Computed values

crystal & symmetry & system & functional & remark & heat of formation [eV per atom] \\
\hline
CaLi$_4$AsP & No. 10 & - & optB88-vdW & doubtful: it includes the strain energy of another functional's geometry & -0.9 \\
Hf$_4$Zr$_4$Ir$_4$CoNi$_3$ & No. 215 & - & r²SCAN & - & -0.7 \\
Zr$_3$Ir$_2$PdAl$_3$ & No. 189 & - & r²SCAN & - & -1.0 \\
La$_2$GeI$_2$ & No. 166 & ultrathin sheet, 1 layer & DFT-LDA & doubtful: it includes the strain energy of another functional's geometry & -1.4 \\
Ti$_3$Ge & No. 63 & - & r²SCAN & - & -0.5 \\
AlSiP$_3$ & No. 62 & - & DFT-LDA & doubtful: it includes the strain energy of another functional's geometry & -0.4 \\
Pd$_3$Pt$_3$CoAl$_2$ & No. 8 & - & r²SCAN & doubtful: the run may have ended in a false, metastable or unconverged electronic or spin state & -0.6 \\
RhAu$_8$ & No. 139 & - & MACE-MPA-0 (machine-learned potential) & - & 0.1 \\
Hf2Co3Ge & P63/mmc & - & MACE-MPA-0 (machine-learned potential) & - & -0.5 \\
Hf4Te3SH4Br4 & R3m & - & PET-OMat-S+D3(BJ) (machine-learned potential) & - & -1.1 \\
CuCdGaS$_3$ & No. 8 & - & PET-OMat-S (machine-learned potential) & - & -0.6 \\
ordered Sn$_{0.5}$Ge$_{0.5}$O$_2$ & No. 12 & - & SevenNet-0+D3(BJ) (machine-learned potential) & - & -1.7 \\
Mg$_5$Zn & No. 123 & - & HSE & doubtful: it includes the strain energy of another functional's geometry & 0.0 \\
LaPt$_4$Au$_8$ & No. 139 & - & DFT-LDA & doubtful: it includes the strain energy of another functional's geometry & -0.2 \\
CaY3Zr2N6 & C2/m & - & MS-PBEl & doubtful: it includes the strain energy of another functional's geometry & -1.6 \\
Cs2Bi2O5 & P1 & - & AM05 & doubtful: a reported test of magnetic order or of stability may not show what is said of it & -1.2 \\
ordered Hf$_{0.75}$Ti$_{0.25}$TaSi & No. 38 & - & MACE-MPA-0 (machine-learned potential) & - & -0.6 \\
Y3SbO6 & R-3 & - & TM & doubtful: it includes the strain energy of another functional's geometry & -3.0 \\
Ta$_4$CoIr$_3$Ge$_4$ & No. 160 & - & HSE & doubtful: it includes the strain energy of another functional's geometry & -0.3 \\
Sc7InN8 & P4/mmm & - & PET-MAD-S 1.6 (machine-learned potential) & - & -1.9 \\
TiW$_6$ & No. 148 & - & MS-PBEl & doubtful: it includes the strain energy of another functional's geometry & -0.1 \\
ScNi2Ga & Fm-3m & - & r²SCAN+rVV10 & - & -0.6 \\
Ru$_2$Sn$_3$Pb & No. 42 & - & r²SCAN+rVV10 & - & 0.0 \\
MoWVSnS$_8$ & No. 8 & - & r²SCAN+D3(BJ) & - & -0.8 \\
Ta$_3$Co$_4$Ge$_2$Si$_2$ & No. 71 & - & r²SCAN & - & -0.4 \\
Hf2SSe3 & Pmn21 & sheet, 1 layer & optB88-vdW & doubtful: it includes the strain energy of another functional's geometry & -1.4 \\
SrCa3Pd4Ag4 & Pmm2 & - & GGA-PBEsol & - & -0.5 \\
Sb4AsTe7 & P-3m1 & - & rev-vdW-DF2 & doubtful: it includes the strain energy of another functional's geometry & -0.1 \\
wolframite-type GaTaO$_4$ & - & - & DFT-LDA & doubtful: it includes the strain energy of another functional's geometry & -2.9 \\
BaPt$_2$P$_3$ & No. 14 & - & r²SCAN & doubtful: it includes the strain energy of another functional's geometry & -1.0 \\
MoVTe$_4$ & No. 8 & ultrathin sheet, 1 layer & rVV10 & - & -0.1 \\
Sr$_3$Au$_2$Sn$_2$ & No. 12 & - & PET-OMat-S (machine-learned potential) & - & -0.7 \\